First-principles data

Calculations on rhombohedral EuFO with MACE-MPA-0 (machine-learned potential) (remark: without LO-TO splitting) yield a top zone-centre optical mode of 370 cm-1. With PET-OMat-S (machine-learned potential), we obtain for tetragonal AgMgRuZr [P4mm] a lowest zone-center optical phonon frequency (negative if imaginary) of 94.05 cm-1. With TM, we obtain for tetragonal Cu3Ta [P4/mmm] (on the lattice of FeCu3) a DOS within ~0.4 eV of EF of 1.265 states/eV per atom. With HISS+SOC, we obtain for triclinic CsS3Si [P-1] (on the lattice of CsSiSe3) a calculated smallest valence-to-conduction band gap at the same k-point of 4.186 eV. Calculations on cubic PbRhTa [F-43m] with RPA@r2SCAN yield an enthalpy of formation of -0.15 eV atom⁻¹. Calculations on LiAuMoO4 [I-4] with PBEsol+U yield an electron band mass of 0.82 m0. Calculations on AlTe [R3m] (at 6 GPa) with r2SCAN+D3(BJ) yield a volume of 26.9 A^3/atom. With r2SCAN, we obtain for hcp Co a DOS within ~0.2 eV of EF of 0.774 states/eV per atom, a near-EF spin polarization of -67.99 % and a largest on-site spin moment of 1.818 μB. As measured, it has an ordered moment of 1.72 μB (for Co, 0 K, neutron diffraction). Calculations on ferroelectric LiNbO3 (+1.2% shear strain between [0001] and [1-100]) with PBEsol yield an ε(0) of 38.5. In experiments on unstrained LiNbO3 (R3c), the static permittivity is 28 (single crystal, along polar axis). With PBEsol, we obtain for Cu2CdTiS2Te2 [Fmm2] (at 2 GPa) (remark: without LO-TO splitting) a top zone-centre optical mode of 409 cm-1. With r2SCAN, we obtain for orthorhombic IrNi5 [Cmmm] (-2.25% biaxial strain in the (010) plane) a volume of 11.1 A^3/atom. Calculations on orthorhombic NiPZr2 [Amm2] with PET-OMat-S (machine-learned potential) (remark: without LO-TO splitting) yield a top zone-centre optical mode of 353 cm-1. With PBEsol, we obtain for trigonal SSe2Zn3 [P31m] (remark: without LO-TO splitting) a top zone-centre optical mode of 305 cm-1. With HSE06, we obtain for tetragonal AgO [P42/mmc] (remark: without LO-TO splitting) a top zone-centre optical mode of 450 cm-1. With PBEsol+DMFT, we obtain for cubic Ge2Rh [Fm-3m] a largest long-lived d-shell local moment in the paramagnetic state of 0.039 μB, a maximum instantaneous local moment of a d shell of 1.152 μB and a mass enhancement m*/m of 1.023. Calculations on CuAuZnGeTe4 [I-4] with PET-MAD-S 1.6 (machine-learned potential) yield an incompressibility of 53 GPa. Calculations on trigonal Au2CaGa2Sc [P-3m1] (at 8 GPa) with PET-OMAD-S (machine-learned potential) yield a lowest zone-center optical phonon frequency (negative if imaginary) of 74.12 cm-1. Calculations on monoclinic S2Se4SnZr2 [C2] (on the lattice of SnPt2S2Se4) with r2SCAN+D3(BJ) yield a lowest zone-center optical phonon frequency (negative if imaginary) of 45.55 cm-1. Calculations on tetragonal CdNi6Ta [P4/mmm] with r2SCAN yield a volume of 12.2 A^3/atom. Calculations on rhombohedral H2ILa [R-3m] with HSE06+D3(BJ) yield a volume of 19.5 A^3/atom. With r2SCAN, we obtain for Sb2AlAs3 [P-3m1] a ρ_calc of 6.118 g/cm3, an average nearest-neighbour interatomic distance of 2.777 angstrom, a unit-cell edge length a of 3.993 angstrom, a c of 9.735 angstrom and a mean distance between the antimony site and the 6 closest atoms of 2.890 angstrom. Calculations on orthorhombic ordered HgS0.5Se0.25Te0.25 [Amm2] with PET-OMat-S+D3(BJ) (machine-learned potential) (remark: without LO-TO splitting) yield a top zone-centre optical mode of 243 cm-1. With r2SCAN, we obtain for wurtzite AsB [P63mc] (-3% uniaxial strain along [0001]) a unit-cell edge length a of 3.374 angstrom, a c of 5.411 angstrom, a ρ_calc of 5.337 g/cm3, an average nearest-neighbour interatomic distance of 2.040 angstrom, a shortest bond length from As to its first coordination sphere of 2.040 angstrom and a longest As–neighbour distance in the first coordination sphere of 2.059 angstrom. Experiment gives unstrained AsB (F-43m) a density of 5.22 g/cm³. With PBEsol, we obtain for rhombohedral ordered Mg0.8Zn0.2S [R-3m] a calculated smallest valence-to-conduction band gap at the same k-point of 2.178 eV.